DFT results

With r2SCAN meta-GGA, we obtain for H(i)–S(O) in low quartz (silicon(IV) oxide) (spin magnetic moments of 1 and 0 μB in charge states 0 and -1, respectively, metastable in charge state -1) (remark: one charge is never the lowest (negative U)) a ΔQ (0/-1) of 4.12 amu^½ Å and a largest single-atom relaxation between charge states 0 and -1 of 0.69 Å. With PBEsol on r2SCAN+rVV10 geometries, we obtain for a free-standing (001) film of 6 cation layers cut from monoclinic (P21/c) Hf0.5Zr0.5O2 (Hf and Zr in alternate planes, 2×1 cell, bare, doped with 1 Ca for Hf and 1 O vacancy per 53 Å² cell, dopants in the outermost cation layer at the face with the lower vacuum level before doping) (remark: the same calculation in r2SCAN+rVV10 missed its lab check) a Ca segregation energy relative to the film center, negative when favorable of -1.991 eV per Ca.